DFT results

When SrHg (Pm3̄m) is calculated with DFT-r2SCAN, the width of the transparency window above the lowest plasmon is 0.00 eV, the width of the photon-energy interval showing hyperbolic behaviour is 0.00 eV, the lightness L* is 86, the minimum plasma frequency over polarization directions is 5.43 eV, the −ε1/ε2 at 633 nm is 1.28 and the visible light transmittance of a 10 nm thick film is 49 %.
We ran r²SCAN+rVV10 on Rb₂KGe₃Cl₉ (P3c1) and found that its mass density is 2.83 g cm⁻³, its energy above the convex hull of competing phases is 30 meV atom⁻¹ and its cohesive energy is 3.30 eV/atom.
We ran r²SCAN+U on FeRhO₃ (R3̄) and found that its calculated minimum direct energy gap is 1.26 eV.
When Cu₃PdTaTe₄ (P4̄3m) is calculated with r²SCAN+rVV10, the V/N is 24.3 Å3/atom.
When In₃AsSe₂S (R3m) is calculated with a calculation of effective masses (r²SCAN on HSE06+D3's structure, without spin-orbit coupling), the lowest hole effective mass in any crystal direction is 0.49 m₀, the mh* along the heaviest direction is 24.97 m₀, the vertical energy spacing from the valence band edge to the next band below is 0.00 eV, the minimum interband spacing to the next-higher band over near-edge electron states is 1.52 eV and the minimum splitting between the top two valence bands near the VBM is 0.00 eV.
When Rb₆HgTe₄ (P6₃mc) is calculated with r²SCAN+rVV10, at 0 K, by one route, the spontaneous polarization is 0.2 μC/cm².
When Pb₂SeBr₂ (P3̄m1) (carriers: electrons) is calculated with PBEsol, with HSE06's band energies, the best-axis electron mobility from a full-matrix-element calculation is 79 cm²/Vs, the electron mobility perpendicular to the c axis in a tetragonal, trigonal or hexagonal crystal is 79 cm²/Vs, the mobility of electrons along the unique axis c of a uniaxial crystal is 20 cm²/Vs, the electron mobility weighted by the density-of-states effective mass to the power 3/2 is 16 cm²/Vs, the electron momentum scattering time is 10 fs and the abs(S) at ne = 10¹⁸ cm⁻³ (same model) is 370 uV/K.
We ran DFT-r2SCAN on RbAuZn₂ (R3̄m) and found that its formation enthalpy is -0.24 eV/atom.